DFT results

[PET-OMAD-S (machine-learned potential)] ordered In0.5Al0.5 (Cmmm): heat of formation = 0.2 eV/atom
[AM05] ordered Ge0.2Si0.8C (I-4m2) (remark: doubtful: it includes the strain energy of another functional's geometry): heat of formation = -0.1 eV/atom
[MACE-MPA-0 (machine-learned potential)] NiCo3Ru3 (R3m): heat of formation = 0.2 eV/atom
[r2SCAN+D4] GaAl2As2Bi (P3m1): heat of formation = -0.3 eV/atom
[r2SCAN] Sn2SSe (P4/nmm): heat of formation = -0.4 eV/atom
[LDA] MoTiBa2O6 (Fm-3m): heat of formation = -3.2 eV/atom
[PBEsol] TiWSe4 (P-6m2) (remark: doubtful: it includes the strain energy of another functional's geometry): heat of formation = -0.8 eV/atom
[MACE-MPA-0 (machine-learned potential)] SnNa2CSbO7 (P21/m): heat of formation = -1.7 eV/atom
[MACE-MPA-0 (machine-learned potential)] W2In2GaC (Amm2): heat of formation = 0.4 eV/atom
[PBE] NbK2Cl3Br3 (R3m): heat of formation = -1.5 eV/atom
[PBEsol] NbWSi4 (F222): heat of formation = -0.5 eV/atom
[PBE] Al6GaNAs6 (Imm2): heat of formation = -0.4 eV/atom
[PET-MAD-S 1.6 (machine-learned potential)] WLaAs3 (R-3c): heat of formation = -0.5 eV/atom
[PBE] PdCoSi2 (P21) (remark: doubtful: it includes the strain energy of another functional's geometry): heat of formation = -0.3 eV/atom
[LDA] In3Cu3Sb2 (Pmm2): heat of formation = 0.1 eV/atom
[r2SCAN+SOC] PdPtSi (P-62m): heat of formation = -0.7 eV/atom
[PBE+rVV10L] AgW (Pmma) (remark: doubtful: it includes the strain energy of another functional's geometry): heat of formation = 0.7 eV/atom
[r2SCAN+rVV10] PdPtTi2Si2 (Pmn21) (remark: doubtful: it includes the strain energy of another functional's geometry): heat of formation = -1.0 eV/atom
[SCAN] Sn2Si2CGe3 (R3m) (remark: doubtful: it includes the strain energy of another functional's geometry): heat of formation = 0.5 eV/atom
[PBEsol] AlMnY (P4/nmm): heat of formation = -0.2 eV/atom
[PBE+U] Ni2Bi2Cs2O7 (P-3m1): heat of formation = -1.4 eV/atom
[PBEsol] Ti2CN (P-3m1) (remark: doubtful: it includes the strain energy of another functional's geometry): heat of formation = -1.4 eV/atom
[PBE+U] NaAsVO4 (R-3): heat of formation = -2.0 eV/atom
[LDA] MgZnO2 (Pmn21) (remark: doubtful: it includes the strain energy of another functional's geometry): heat of formation = -2.3 eV/atom
[MS2] ordered Hf0.25Ti0.75Si (Pm) (remark: doubtful: it includes the strain energy of another functional's geometry): heat of formation = -0.7 eV/atom
[PBE] Mg2Zn3O5 (R3m): heat of formation = -1.9 eV/atom
[PET-OMAD-S (machine-learned potential)] WPb3S6 (Fm-3m): heat of formation = -0.1 eV/atom
[SCAN] ordered In0.5Ga1.5O3 (Cm) (remark: doubtful: it includes the strain energy of another functional's geometry): heat of formation = -1.9 eV/atom
[PBE] InGaB2N4 (P3m1): heat of formation = -0.1 eV/atom
[PBEsol] Ti4CuLiS8 (F-43m): heat of formation = -1.3 eV/atom
[RPBE+D3] Ce2TeS (P4/mmm) (remark: doubtful: it includes the strain energy of another functional's geometry): heat of formation = -1.5 eV/atom
[PBEsol] ordered MgSe0.5Te0.5 (Pmn21): heat of formation = -1.0 eV/atom